Simulation summary

We ran PET-MAD-S 1.6 (machine-learned potential) on tetragonal Nb9AsO25 (space group P4/n) (ε = +3% along [110], all other strain components zero) and found that its E_strain is 9.434 meV per atom and its longitudinal stress in uniaxial tension (+) or compression (−) is 7.031 GPa.

We ran LDA on monoclinic ZrHf2Se4Te2 (space group Cm) and found that its DOS within ~0.2 eV of EF is 0.174 states/eV per atom.

We ran PBEsol on monoclinic CoCu6 intermetallic (space group C2/m) and found that its DOS within ~0.2 eV of EF is 0.583 states/eV per atom, its spin polarization P close to the Fermi level is -41.72 % and its largest single-site spin moment (m_max) is 1.421 μ_B.

We ran BEEF-vdW on RbRhS2 (space group R3m) and found that its C13 is 31.80 GPa, its C33 is 93.99 GPa, its C44 is 26.83 GPa, its Poisson's ratio from the Hill-averaged bulk and shear moduli is 0.269, its polycrystalline longitudinal elastic wave velocity vl is 4.650 km s⁻¹ and its vt (polycrystal) is 2.613 km s⁻¹.

We ran r2SCAN+rVV10 on CSe2 (space group Pa-3) and found that its mean atomic volume is 17 Å³ per atom.

When tetragonal Cu2CdO4 (copper cadmium oxide) (space group I41/a) (biaxial ε∥ = +3%, (001) plane) is calculated with MACE-MPA-0 (machine-learned potential), the mean atomic volume is 12 Å³ per atom.

When orthorhombic Sn2Al2AgLiSe8 (space group Imm2) (uniaxial strain ∥ [001]: +1.5%) is calculated with PBEsol, the mean atomic volume is 23 Å³ per atom.

We ran optB88-vdW on monoclinic TiSi3O8 (space group P2/m) (biaxial ε∥ = +0.5%, (001) plane) and found that its average electron effective mass is 1.13 m_e.

We ran r2SCAN+rVV10 on monoclinic CrAsS4 (space group C2/m) (initial structure: C2) and found that its largest single-site spin moment (m_max) is 2.821 μ_B and its ΔE relative to C2/m (form 1) is 0.000 meV per atom.

When tetragonal CrRu4 intermetallic (space group I4/m) is calculated with MACE-MPA-0 (machine-learned potential), the C44 is 221.1 GPa, the Poisson's ratio from the Hill-averaged bulk and shear moduli is 0.255, the polycrystalline longitudinal elastic wave velocity vl is 6.895 km s⁻¹, the vt (polycrystal) is 3.953 km s⁻¹ and the Debye temperature from elastic constants is 546.1 K.

We ran PBEsol on CdF2 (space group Pnma) (+1% biaxial strain in the (010) plane) and found that its average electron effective mass is 0.33 m_e. As measured, unstrained CdF2 (Fm-3m) has an electron mass of 0.4 m_e.

When rhombohedral Zn5Hg2S5Se2 (space group R3m) (biaxial ε∥ = +1.6%, (0001) plane) is calculated with MS1, the calculated min. direct gap is 0.984 eV.

When Heusler Co2MnGe (biaxial ε∥ = +2%, (111) plane) is calculated with TM, the total magnetic moment per atom is 1.3 μ_B/atom. Experimentally, unstrained Co2MnGe (Heusler, Fm-3m) has a saturation moment per atom of 1.23 μB.

We ran r2SCAN-L on Ag7Ga2 (space group P-3m1) (+2% uniaxial strain along [0001]) (remark: doubtful) and found that its E_strain is 2.387 meV per atom.

We ran optB86b-vdW+U on orthorhombic U3O8 (uranium oxide) (space group Cmmm) (initial structure: C222) (remark: doubtful: it includes the strain energy of another functional's geometry) and found that its relative energy vs. the Cmmm polymorph is 0.05 meV per atom.

We ran optPBE-vdW on triclinic Zr2HfS5Te (space group P1) (biaxial ε∥ = -2%, (001) plane) and found that its calculated min. direct gap is 1.001 eV.